Si incorporated in place of Hf in a stack of (010)-oriented monoclinic HfO2 between (110)-oriented molybdenum electrodes with 5.6 additional O per nm², distance to the outermost electrode plane 10.6 Å, interface 2, in HfO2 (monoclinic), coordination 7 O, sheet density 9.4×10¹³ cm⁻² by r2SCAN (remark: one site in one model) → defect charge state q at the Fermi level of the electrode 0.00 e, number of electrons the electrode gains from the defect, from Bader analysis 0.02, Bader charge of the Si atom 3.29 e, d(Si–O), shortest bond of the Si atom 1.640 angstrom
H_O in a-HfO2 between ruthenium electrodes with (0001) surfaces, interface 1, a-HfO2 side, 9.0 Å from the electrode's surface plane, site bonded to 3 Hf, 10.5×10¹³ /cm² by HSE06 (remark: one site in one model; includes another atom's leaving its site; run without spin) → defect charge state q at the Fermi level of the electrode 3 e, number of electrons the electrode gains from the defect, from Bader analysis 1.16, d(H–O), shortest bond of the H atom 0.990 angstrom, Bader charge of the H atom 0.62 e